{"compound": "tetragonal RuRh2Pt(100) slab", "space_group": "I4/mmm", "system": "slab thickness = 7.6 Å", "method": "HISS+SOC", "workfunction [eV]": 5.3}
{"compound": "Ag2Cu3", "system": "slab model of the (101) surface, ca. 8 Å thick, outermost silver exchanged for indium", "method": "HSE12", "remark": "doubtful", "D(E) averaged from about 0.2 eV below to about 0.2 eV above EF [states/eV per atom]": 0.220}
{"compound": "La2PbCl2", "space_group": "P-3m1", "system": "neutral Pb vacancy, 30-atom cell", "method": "r²SCAN+D3(BJ)", "remark": "doubtful", "total spin magnetic moment of the cell [μB]": 0.221, "maximum spin magnetic moment on a single atom [μB]": 0.017}
{"compound": "Sr3In2Sn2", "space_group": "Immm", "method": "SG4", "remark": "doubtful: it includes the strain energy of another functional's geometry", "formation energy [eV atom⁻¹]": -0.6}
{"compound": "hexagonal Fe4ZnGaC2", "space_group": "P-6m2", "system": "neutral antisite Fe on the Zn sublattice, 32-atom cell, chemical potentials of the pure elements", "method": "MACE-MPA-0 (machine-learned potential)", "defect formation energy [eV]": 0.8}
{"compound": "orthorhombic Mo3Pd13", "space_group": "Amm2", "system": "neutral antisite Pd on the Mo sublattice (next to 1 Mo and 11 Pd), 32-atom simulation cell, Mo-rich chemical potentials", "method": "r²SCAN+rVV10+SOC", "remark": "doubtful: it includes the strain energy of another functional's geometry", "defect formation energy [eV]": 0.0}
{"compound": "orthorhombic Zr4Ir3PtGa2Al2", "space_group": "Imm2", "method": "PET-OMAD-S (machine-learned potential)", "formation energy [eV atom⁻¹]": -0.8}
{"compound": "monoclinic Au7Ag2In2(110) slab", "space_group": "C2/m", "system": "slab thickness = 18.6 Å", "method": "GGA-PBEsol", "D(E) averaged from about 0.2 eV below to about 0.2 eV above EF [states/eV per atom]": 0.310}
{"compound": "rhombohedral Y4CuZn2Ga", "space_group": "R-3m", "system": "Mg on the Zn site, substitution level 1/8", "method": "r2SCAN meta-GGA", "unit-cell edge length a [angstrom]": 5.027, "c lattice constant [angstrom]": 24.65, "average of the 8 shortest interatomic distances from the doping site [angstrom]": 3.175, "volume change per atom [%]": 1.068}
{"compound": "monoclinic SrAuSbTe3", "space_group": "P21/m", "method": "HSE12", "calculated Eg^dir [eV]": 1.036}
{"compound": "trigonal V2Mo7", "space_group": "P-3m1", "system": "neutral vanadium vacancy, 36-atom host supercell", "method": "HSE06 hybrid DFT", "D(E) averaged from about 0.4 eV below to about 0.4 eV above EF [states/eV per atom]": 0.527}
{"compound": "Ga5As3Se3", "space_group": "Pmm2", "system": "Te substituting for As (site 1 of 2), 1 in 12", "method": "rVV10", "remark": "doubtful", "substitutional energy [eV]": 0.9}
{"compound": "monoclinic Zr2TiS6", "space_group": "C2/m", "method": "DFT-LDA", "remark": "doubtful", "conduction-band effective mass [m0]": 0.68}
{"compound": "LiLaAg2P2", "system": "slab model of the (10-10) surface, film thickness ~15 Å, plane indexed on the ordered lattice, Cu replacing the outermost Ag atoms", "method": "HSE06 hybrid DFT", "E_vac − E_CBM [eV]": 3.0}
{"compound": "trigonal PbZnTe2", "space_group": "P3m1", "method": "rVV10", "formation energy [eV atom⁻¹]": -0.2}
{"compound": "rhombohedral KUF6(11-20) slab", "space_group": "R-3", "system": "slab thickness = 7.7 Å", "method": "GGA-PBEsol", "E_vac − E_CBM [eV]": 5.2}